Simulation summary

vdW-DF-cx run on IrPt2S6 (C2/m), neutral Pt vacancy defect (Vac_Pt), supercell of 27 atoms finished: N(E) within ~0.4 eV of EF = 0.416 states/eV per atom
TM run on Hf2Nb2WC5 (R3m) finished: N(E) within ~0.4 eV of EF = 0.287 states/eV per atom
r2SCAN+D3(BJ)-ATM run on TiW (R3) (remark: doubtful: the average over energy may be far from the value at the Fermi level itself, and can even change the other way) finished: N(E) within ~0.4 eV of EF = 0.944 states/eV per atom
WC run on Hf2ZrIn4 (P4/mbm) finished: N(E) within ~0.4 eV of EF = 0.697 states/eV per atom
r²SCAN run on ZrNb5N6 (P-6m2) finished: N(E) within ~0.4 eV of EF = 0.237 states/eV per atom
optB88-vdW run on Pt3Ni5GeSi3 (Pm), neutral Pt vacancy defect (Vac_Pt) (10-fold site), supercell of 24 atoms finished: N(E) within ~0.4 eV of EF = 0.276 states/eV per atom
HSE run on Pt5Ag3 (Cmmm), neutral Pt vacancy defect (Vac_Pt) (site 3 of 3), supercell of 32 atoms finished: N(E) within ~0.4 eV of EF = 0.555 states/eV per atom
r²SCAN run on Mo6PtGa (Pm-3), neutral Pt vacancy defect (Vac_Pt), supercell of 32 atoms finished: N(E) within ~0.4 eV of EF = 0.727 states/eV per atom
GGA-PBEsol run on Ta2Ni4AlGe5 (I4/mmm) finished: N(E) within ~0.4 eV of EF = 0.465 states/eV per atom
HSE run on La5Ge2Sb (Fmmm) finished: N(E) within ~0.4 eV of EF = 0.941 states/eV per atom
GGA-PBEsol run on Zr2VSe6, ultrathin sheet finished: N(E) within ~0.4 eV of EF = 0.444 states/eV per atom, spin polarisation near the Fermi level = 63.89 %, maximum site-projected spin moment = 1.112 Bohr magnetons
BLYP run on MgIn12Sn3 (P4/mmm), neutral Mg antisite on the In site (Mg_In) (site 4 of 5), supercell of 32 atoms finished: N(E) within ~0.4 eV of EF = 0.444 states/eV per atom
vdW-DF3-opt2 run on CoInSn (P4/mbm) finished: N(E) within ~0.4 eV of EF = 0.685 states/eV per atom
rMS-RPBEl run on TiMo3C2N2 (P-6m2), neutral Mo vacancy defect (Vac_Mo) (next to 3 C and 3 N), supercell of 32 atoms finished: N(E) within ~0.4 eV of EF = 0.400 states/eV per atom
HSE12s run on Ba5Ag3 (Fmmm), Mg dopant on an Ag site (Mg_Ag) (10-fold site), 1 of 12 replaced finished: N(E) within ~0.4 eV of EF = 0.891 states/eV per atom
r²SCAN run on Mg2Sc2Ag3Zn (P-4m2) finished: N(E) within ~0.4 eV of EF = 0.547 states/eV per atom
HSE run on MgGa12 (Im-3), neutral Mg antisite on the Ga site (Mg_Ga), supercell of 26 atoms finished: N(E) within ~0.4 eV of EF = 0.302 states/eV per atom
optB88-vdW run on V13Pd3 (Amm2), neutral vanadium vacancy defect (Va_V) (site 2 of 7), supercell of 32 atoms finished: N(E) within ~0.4 eV of EF = 1.091 states/eV per atom
HSE run on potassium antimonide (K3Sb2) (C2/c), rubidium incorporated on the potassium sublattice (14-fold site), 1 of 18 replaced finished: N(E) within ~0.4 eV of EF = 0.607 states/eV per atom
N12 run on Ca2Ag5Zn2 (P4/mmm), neutral Zn antisite on the Ca site (Zn_Ca) (12-fold site), supercell of 36 atoms finished: N(E) within ~0.4 eV of EF = 0.385 states/eV per atom
GGA-PBEsol run on Ti7C2N5 (C2/m) finished: N(E) within ~0.4 eV of EF = 0.365 states/eV per atom
r2SCAN+SOC run on 6R-TaS2 (R3m), Pd substituting for Ta (site 1 of 2), 1 in 8 finished: N(E) within ~0.4 eV of EF = 0.509 states/eV per atom
GGA-PBEsol run on Ca2Co2CuO5 (Amm2) finished: N(E) within ~0.4 eV of EF = 0.667 states/eV per atom, spin polarisation near the Fermi level = -60.92 %, maximum site-projected spin moment = 1.461 Bohr magnetons
GGA-PBEsol run on Zn13Al2 (R-3m), neutral H interstitial, 30-atom cell finished: N(E) within ~0.4 eV of EF = 0.268 states/eV per atom
HSE run on Nb2Mo2O9N (Imma), far pair finished: N(E) within ~0.4 eV of EF = 0.111 states/eV per atom
OFR2 run on RbO3 (rubidium ozonide) (P2_1/c) finished: N(E) within ~0.4 eV of EF = 0.633 states/eV per atom
HISS run on In5Ga3 (Fmmm) finished: N(E) within ~0.4 eV of EF = 0.384 states/eV per atom
r2SCAN+D3(BJ) run on Y5Ge3 (P63/mcm) finished: N(E) within ~0.4 eV of EF = 0.518 states/eV per atom
r²SCAN run on RhPt2Zn4 (I4/mmm), Al dopant on a Zn site (Al_Zn), with 6.25% aluminum finished: N(E) within ~0.4 eV of EF = 0.278 states/eV per atom
r²SCAN run on MoMnFeAl (P4mm), V substituting for Mn, 1 in 8 finished: N(E) within ~0.4 eV of EF = 0.534 states/eV per atom
optB88-vdW run on TaSnPtS6 (P1) (remark: doubtful: the cell's symmetry or starting geometry may have kept it from a lower structure) finished: N(E) within ~0.4 eV of EF = 0.327 states/eV per atom
GGA-PBEsol run on VTaC2 (P4mm) finished: N(E) within ~0.4 eV of EF = 0.465 states/eV per atom